Simulation summary

the aqueous equilibrium [Au(H2O)4]³⁺ + NO3⁻ ⇌ [Au(NO3)(H2O)3]²⁺ + H2O, ligand, in any protonation state: nitrate; ωB97M-V/SMD//B3LYP-D4 with 12 explicit outer waters (remark: this method missed its lab check; the method's mean absolute error on like measurements is 1.8 log units); log10 of the binding constant at 25 °C 0.6; standard Gibbs energy of reaction at 25 °C -3.7 kJ/mol
zinc-blende InP [F-43m], Cu<sub>i</sub> diffusion, path: the lowest for long-range travel, charge +1; r2SCAN (remark: this method missed its lab check); migration volume (positive if pressure raises the barrier) -1.8 Å³; slope of the migration barrier with tensile biaxial strain in the (001) plane 7 meV/%; slope of the migration barrier with tensile strain under uniaxial stress along [110] (minimum over orientations) -12 meV/%; slope of the migration barrier with tensile strain under uniaxial stress along [110] (maximum over orientations) 19 meV/%
wz-Al<sub>0.67</sub>Sc<sub>0.33</sub>N with a cation-site Y concentration of 16.7%, (0001) film, in-plane biaxial strain -3%, a single quasi-random Al<sub>24</sub>Sc<sub>16</sub>Y<sub>8</sub>N<sub>48</sub> configuration; r2SCAN+rVV10; effective coordination number of Al 4.0; mean bond length of Al 1.903 Å; effective coordination number of Sc 4.0; mean bond length of Sc 2.077 Å; effective coordination number of Y 4.0; mean bond length of Y 2.206 Å
amorphous InGaZnO<sub>4</sub> (a-InGaZnO<sub>4</sub>), H atom (of a hydroxyl; nearest O at 0.993 and 1.71 Å; its O has Zn at 1.97 Å (which has 4 O), Zn at 2.10 Å (5 O), In at 2.18 Å (6 O)) at interstitial H (charge -1; as a hydroxyl; nearest metals Zn at 2.4 Å, Zn at 2.5 Å, Zn at 2.6 Å, In at 2.6 Å and Ga at 2.8 Å); HSE06 on r2SCAN geometries (remark: such values missed their lab check, which had only other elements; a learned potential made the glass; it may ionize in a larger cell; metals trap two of the electrons, and in HSE06 such forms are almost never as stable as charge +1); quadrupole coupling C_Q of ²H 0.207 MHz; field-gradient asymmetry η 0.02
pristine Cu(111), (cyclopentadienyl)tris(dimethylamido)hafnium adsorbed on a full inhibitor layer of butylamine (bound by BuNH2 → C4H10N* + ½ H2; 6.1 per nm²), less one molecule per cell,, 1.48 nm² supercell; rev-vdW-DF2//r2SCAN+rVV10 (remark: not checked against measurements); molecular adsorption energy (negative if bound) -0.49 eV
reaction CFClBrI(g) → CClBrI(g) + F(g); PBE0-D3(BJ)//ωB97X-D3(BJ) (remark: not checked against measurements); bond dissociation energy at 0 K 4.23 eV
atomic O adsorbed on α-cristobalite SiO2(101) with 4.9 Cl per nm², coverage of 0.61 nm⁻²; RPBE-D3//r2SCAN+rVV10 (remark: not checked against measurements; at best metastable, as a reacted form is lower in r2SCAN+rVV10; a bond of the surface opens); adsorption energy (negative if bound) -0.89 eV; adsorption energy (against half a free O2 molecule) 2.01 eV
otherwise H-terminated Ge(110), gain peak (mostly the symmetric C-H stretch of CH3 bonded to Si) in the infrared difference spectrum (after less before, reacting groups only, field normal to the surface, 20 cm-1 line width) of the step SiH3CH3(g) → SiH2CH3* + H* (at two bonded surface atoms (bare Ge and bare Ge)), cell area 1.4 nm²; r2SCAN+rVV10 (remark: the product may have lower forms); harmonic wavenumber 3017 cm-1
reaction SiI2* → SiI* + I* on Si-terminated ZrSi2(021) (axes c < a < b); rev-vdW-DF2 (remark: not checked against measurements); reaction energy (each species adsorbed separately) -1.06 eV
single Ru atom adsorbed on Mo(110) precovered with a (2×1) half monolayer of O in threefold hollows; r2SCAN+rVV10 (remark: this method missed its lab check on metal adatoms; the adatom is metastable, as it's lower once it enters or rearranges the surface); adsorption energy from the free atom (negative if bound) -4.685 eV
Si–Si bond oxidation by H<sub>2</sub>O<sub>2</sub> in the presence of HCl in water (SiH(SiH<sub>3</sub>)<sub>2</sub>-SiH<sub>3</sub> cluster model of Si), microsolvated by 3 additional waters, 1 M etchant with its components preassociated, oxidation in a single step; LC-ωPBE-D3(BJ)/SMD//B3LYP-D4 (remark: this method missed its lab check; the change with temperature is unreliable); log10 of the Eyring rate per bond in s⁻¹ (80 °C, 1 mol/L of preassociated etchant) -13.2
monoclinic ZrO<sub>2</sub> (P21/c) alloyed with Si at 6.25% of the metal sites, coherent with the (001) plane of the polar phase at +3% biaxial strain, in its own most stable orientation, one SQS supercell (Zr<sub>30</sub>Si<sub>2</sub>O<sub>64</sub>); r2SCAN+rVV10; density 5.535 g/cm³; effective polar phonon frequency 346 cm-1